Simulation summary

| formula | symmetry | system | theory | remark | result |
|---|---|---|---|---|---|
| alpha-Al<sub>2</sub>O<sub>3</sub> | #167 | O-site N adjacent to a vacancy on the O sublattice (NO–VO), overall spin moment 0 μB when the defect charge is +3, 1 μB when it is +2, metastable arrangement when it is +3 | HSE06 hybrid DFT | a lower electronic state was found; one vibration describes it poorly; such values missed their lab check | S<sub>HR</sub> in charge state +3, from the geometry of charge state +2 30; effective mode energy in charge state +3, one-dimensional +3/+2 configuration coordinate 65 meV; S<sub>HR</sub> in charge state +2, from the geometry of charge state +3 87; effective mode energy in charge state +2, one-dimensional +3/+2 configuration coordinate 49 meV |
| low quartz (O<sub>2</sub>Si) | - | Si-site Al adjacent to interstitial H (Al<sub>Si</sub>–H<sub>i</sub>), overall spin moment 0 μB when the defect charge is 0, 1 μB when it is -1 | HISS | one charge is never the lowest (negative U); one vibration describes it poorly; from an extrapolated curve; such values missed their lab check | S<sub>HR</sub> in charge state -1, from the geometry of charge state 0 100 |